Computed values

Q: What does RPBE//rev-vdW-DF2 give for Hf(HF)NF2 adsorbed on Hf/N-terminated HfN(100) (remark: the same calculation in rev-vdW-DF2 missed its lab check)?
A: The formation energy relative to Hf(s), HF(g), NH₃(g) and H₂(g) is -4.69 eV.

Task: estimate the LAK on r2SCAN geometries result for an O atom (bonded to 2 In and 1 Ga; 2.64 Å from the defect) at interstitial H (charge -1; as H on metal; nearest metals In at 2.0 Å, In at 2.0 Å, Ga at 2.6 Å, Zn at 3.2 Å and In at 3.3 Å) in non-crystalline In–Ga–Zn oxide with [In]:[Ga]:[Zn] = 2:3:1 (remark: such values missed their lab check; a learned potential made the glass; usually not the lowest form at this charge).
Answer: NQCC C_Q for ¹⁷O 4.23 MHz

Task: estimate the rev-vdW-DF2 result for SiCl₄* on NbSi₂(10-12) (Si-terminated) with 5.2 I per nm² pre-adsorbed (supercell area of 1.53 nm²) (remark: this method missed its lab check on clean surfaces).
Answer: adsorbate binding energy (negative = attractive) -0.46 eV and shift in adsorption energy vs. the clean surface (positive if weaker) -0.05 eV

Q: What does DFT (r2SCAN) give for a Zn atom (bonded to 4 O; 2.62 Å from the defect) at an O vacancy holding one H (charge +1; as H on metal; the missing O was bonded to 1 Ga and 3 Zn; nearest metals Zn at 1.8 Å, Zn at 1.8 Å, Zn at 2.7 Å, Zn at 2.9 Å and Ga at 2.9 Å) in non-crystalline In–Ga–Zn oxide with [In]:[Ga]:[Zn] = 1:3:6 (remark: such values missed their lab check; a learned potential made the glass; includes a lasting rearrangement of the glass)?
A: The ⁶⁷Zn quadrupole coupling constant (C_Q) is 27.9 MHz and the quadrupolar asymmetry parameter ηQ is 0.75.

Q: What does transition-state theory on HSE06-D3(BJ)//r2SCAN+rVV10 give for the reaction O-H* + O-Si(OH)3* → (O)2Si(OH)2* + H2O (condensation; following O-H* + SiCl4 → O-SiCl3* + HCl and then O-SiCl3* + H2O → O-SiCl2(OH)* + HCl and then O-SiCl2(OH)* + H2O → O-SiCl(OH)2* + HCl and then O-SiCl(OH)2* + H2O → O-Si(OH)3* + HCl; the grafted Si is bonded to one O of the surface) on a-SiO₂ slab with a surface OH concentration of 4.1 per nm² (cell area 1.45 nm²) (remark: not checked against measurements; one patch of a glass that a learned potential made; this method's largest rise lies between other states)?
A: The log10 of the barrier-crossing rate constant (k in s⁻¹) at 100 °C is -2.9, the log10 of the barrier-crossing rate constant (k in s⁻¹) at 200 °C is 0.2, the log10 of the barrier-crossing rate constant (k in s⁻¹) at 300 °C is 2.2 and the log10 of the barrier-crossing rate constant (k in s⁻¹) at 400 °C is 3.6.

Task: estimate the optB88-vdW//rev-vdW-DF2 result for SiCl₄ on diazabutadiene-precovered (0.7 iPr-dad nm⁻²) Si-terminated CoSi₂(111) (1.49 nm² cell, iPr-dad: 1,4-diisopropyl-1,4-diazabutadiene) (remark: the same calculation in rev-vdW-DF2 missed its lab check on clean surfaces; the clean surface's cell may differ in width).
Answer: shift in adsorption energy vs. the clean surface (positive if weaker) -0.17 eV

Task: estimate the DFT (r2SCAN) result for tin on the gallium site near the interface of a-HfO₂ on a-InGaZnO₄ (1.1 Å from interface 1 in a-InGaZnO₄, coordinated by 5 O) (remark: one site in one model; shallow levels aren't counted; a lower state of another sort isn't counted).
Answer: stable charge state across the a-InGaZnO₄ band gap 1 e

Task: estimate the HSEsol result for a Se-on-O substitution (Se_O) in ZnO (zinc(II) oxide) (ground-state configuration in each charge state) (remark: not checked against measurements).
Answer: relaxation volume (charge state +2, electron reservoir at the VBM) 21.2 Å3, relaxation volume (charge state +2, electron reservoir at the CBM) 25.9 Å3, strain derivative of the defect formation energy, dE_f/dε, for biaxial tension in the (001) plane, q = +2, EF at the VBM -282 meV/%, rate of change of the formation energy with uniaxial-stress tensile strain along [100], q = +2, Fermi energy at the valence band edge, lowest value over orientations -90 meV/% and maximum strain derivative of the defect formation energy over orientations, uniaxial tension along [100], charge state +2, Fermi level at the VBM -71 meV/%

Task: estimate the r2SCAN ΔSCF result for an O atom (bonded to 3 Zr at 2.02 to 2.12 Å; 3.5 Å from the defect's centre; 4.2 Å into the monoclinic ZrO2(010) from the electrode's outer plane) at interstitial F (2.1 Å into the monoclinic ZrO2(010) from the electrode's outer plane) in a stack of monoclinic ZrO2(010) between TiN(001) electrodes with 5.5 more O per nm² (remark: atoms' shifts narrowly missed their lab check; one small model of the interface; includes a wider rearrangement of the stack; the oxide's binding energies are probably too high).
Answer: O 1s core-electron binding energy (CEBE) from the Fermi level, with one-line calibration to experiment 530.34 eV

Q: What does DD-r2SCAN give for the Ti-Li pair (Ti_Hf–Liᵢ) in monoclinic hafnia in P2₁/c (overall spin moment 1 μB when the defect charge is +2, 0 μB when it is +1) (remark: the same atoms are lower as another defect; the host also self-traps holes; such values missed their lab check)?
A: The vertical photoionization energy for hole emission from charge state +2 is 2.09 eV.

Q: What does PBEsol + defect scattering theory give for C at a vacancy of Al near Al on Zr's site in Zr₄Al₃ in P6/mmm (substituting one 2d Zr atom) (remark: not checked against measurements; another form may be the real one)?
A: The Tr(Δρ0)/(3c) (c → 0) is 35.4 μΩ cm per at.%.

Q: What does DFT (r2SCAN) give for a Ga atom (bonded to 4 O at 1.82 to 1.86 Å) in amorphous indium-gallium oxide (1:2 In:Ga) (undefected host, quenched structure no. 5) (remark: such values missed their lab check; a learned potential made the glass)?
A: The ⁷¹Ga C_Q is -15.2 MHz and the quadrupolar asymmetry parameter ηQ is 0.82.

Q: What does r2SCAN+rVV10 give for octafluorocyclobutane adsorbed on fluorinated bixbyite In2O3(111), with 3.4 bridging F per nm² (non-dissociative adsorption, θ = 0.56 nm⁻²)?
A: The E_def,surf is 0.01 eV, the E(adsorbate in adsorbed geometry) − E(relaxed free adsorbate) is 0.02 eV, the adsorbate-surface interaction energy relative to the deformed fragments is -0.64 eV and the non-local dispersion part of the adsorption energy is -0.35 eV.

Task: estimate the hybrid DFT (HSE06) result for a Sc-on-B substitution (Sc_B) in cubic boron arsenide in F-43m (overall spin moment 1 μB when the defect charge is +1, 0 μB when it is 0) (remark: it has rearranged away from the named sites; such energies were too low in their lab check).
Answer: photon energy of vertical emission on electron capture at charge +1, if radiative 1.25 eV and vertical photoionization energy for hole emission from charge state +1 0.58 eV

Q: What does r2SCAN+rVV10 give for a shorted thin-film capacitor of wurtzite-structured ZnO(0001) with Ti-terminated TiN(111) as top and bottom electrodes (8 cation layers thick, rock-salt TiN strained to match the film, single domain) (remark: not checked against measurements)?
A: The minimum principal strain of the electrode matched to the film (tensile positive) is -4.7 % and the higher principal misfit strain in the electrode fitted to the film (+ tensile, − compressive) is -4.7 %.

Q: What does transition-state theory with Eckart tunneling on PBE0-D3(BJ)//ωB97X-D3(BJ) give for the gas-phase ligand exchange NiCl2 + SiH3N(CH3)2 → Ni(N(CH3)2)Cl + SiH3Cl (remark: not checked against measurements; the pair may be trapped as a complex)?
A: The log10 of the bimolecular rate constant in cm³/(molecule·s) at 100 °C (high-pressure limit) is -14.8, the log10 of the bimolecular rate constant in cm³/(molecule·s) at 200 °C (high-pressure limit) is -14.7, the log10 of the bimolecular rate constant in cm³/(molecule·s) at 300 °C (high-pressure limit) is -14.6 and the log10 of the bimolecular rate constant in cm³/(molecule·s) at 400 °C (high-pressure limit) is -14.5.

Task: estimate the r2SCAN+rVV10 on r2SCAN geometries result for one impact of a neutral 25 eV He atom on F/Si(100) at a coverage of 13.5 atoms/nm² (starting from the clean p(2×2) buckled-dimer surface) (perpendicular incidence, path 0.72 Å from F lying 1.0 Å above the top and 1.81 Å from Si lying 0.2 Å below the top, slab temperature 0 K) (remark: not checked against measurements; one trajectory, not a mean; too near zero to tell its sign).
Answer: residual energy change ΔE (relaxed slab and departed species at rest minus unperturbed slab and free projectile) 0.17 eV

Q: What does HSE06 at r2SCAN's lattice give for the H-O pair (Hᵢ–Oᵢ) in hexagonal lanthana (q = -1, O (6-fold) site, C2h symmetry) (remark: the structure may be metastable in r2SCAN)?
A: The mean bond length d_H–O from the defect H to its 2 nearest O atoms (70-atom host supercell, 1×1×1 k-mesh) is 1.160 Å, the H···O distance from the defect's H to the nearest acceptor it faces (70-site supercell, single k-point) is 1.161 Å and the smallest bond length r(O–H) at the defect centre (70-site cell, one-point Brillouin-zone sampling) is 1.159 Å.

Q: What does r2SCAN+rVV10 give for an F atom (in F4Mo; bonded to Mo, and to Al of the surface; one of 3 alike) of reacted MoF6 (split into F4Mo (on Al) and 2 × F (on Al)) on bare Al(111) (coverage 0.91 per nm²) (remark: other products may be lower)?
A: The d(F–Mo) is 2.07 Å, the length of the F-Al bond to the substrate is 1.86 Å and the vertical distance above the highest heavy atom of the adsorbate-free surface is 1.9 Å.

Q: What does DD-PBE0 on HSE06 geometries give for K on Ga's site in beta-Ga2O3 in C2/m (charge -1, spin 1/2, on the Ga site with 6 O at a mean 2.00 Å, about C1 symmetry, nucleus: O with 3 Ga at 1.85 to 1.97 Å, 2.5 Å from the atom with the most spin) (remark: this charge is never the stable one)?
A: The ¹⁷O isotropic hyperfine coupling constant is -33.6 MHz, the ¹⁷O dipolar hyperfine coupling T (A∥ = a_iso + 2T) is -19.8 MHz, the electric quadrupole interaction constant eQV_zz/h of O-17 is 3.45 MHz and the net spin within the atom's Voronoi cell is 0.112 electrons.

Task: estimate the PBE0-D3(BJ) on r2SCAN+rVV10 geometries result for the reaction Ge-Se + H2S → Ge-SH + H-Se of one molecule with one Ge-Se bond in GeSe₂ with an amorphous structure (single reaction site picked for a low TS: breaking bond 2.4 Å, first shell of attacked Ge 4 Se, first shell of leaving Se 2 Ge, angle at leaving atom 81°) (remark: barely checked against measurements; a learned potential made the glass; probably about 0.2 eV too low, to judge by coupled cluster on molecules).
Answer: ETS (vs. free gas + empty glass) 0.61 eV and energy barrier relative to the most stable pre-reaction complex at the bond 1.12 eV

Task: estimate the DFT (r2SCAN) result for a Zn atom (bonded to 5 O; to 4 O without the defect; 2.75 Å from the defect) at interstitial H (charge +1; as a hydroxyl; nearest metals Zn at 2.4 Å, Zn at 2.5 Å, Ga at 2.6 Å, Zn at 2.7 Å and Ga at 3.4 Å) in amorphous Ga-Zn oxide (Ga:Zn = 1:2) (remark: not checked against measurements; a learned potential made the glass; includes a lasting rearrangement of the glass; without the cell's charged background, about 0.2 eV higher per unit of positive charge; with the core hole its sign may differ).
Answer: initial-state chemical shift of the Zn 1s binding energy from its mean in the defect-free film 0.33 eV and Zn 1s binding energy shift without final-state effects, relative to the same atom in the absence of the defect 0.28 eV

Task: estimate the optB86b-vdW result for bilayer CaCl₂ in the CdI₂ structure, parallel, AbC BcA stacked (bottom-up stacking notation, uppercase anions) (remark: not checked against measurements).
Answer: E − E(AbC AbC) -11.57 meV per unit cell, distance from the top atomic plane of the lower layer to the bottom atomic plane of the upper layer 2.894 Å, frequency of the shearing vibration between rigid layers 24.5 cm-1 and layer-breathing phonon frequency with the layers treated as rigid 39.9 cm-1

Q: What does DFT (r2SCAN) give for an O atom (bonded to 4 In; 2.84 Å from the defect) at an O vacancy holding one H (charge +1; as H on metal; the missing O was bonded to 1 In, 1 Ga and 1 Zn; nearest metals Zn at 1.9 Å, In at 2.2 Å, In at 3.0 Å, Zn at 3.1 Å and Zn at 3.1 Å) in non-crystalline In–Ga–Zn oxide with [In]:[Ga]:[Zn] = 2:1:3 (remark: such values missed their lab check; a learned potential made the glass; includes a lasting rearrangement of the glass)?
A: The NQCC C_Q for ¹⁷O is 2.41 MHz and the quadrupolar asymmetry parameter ηQ is 0.68.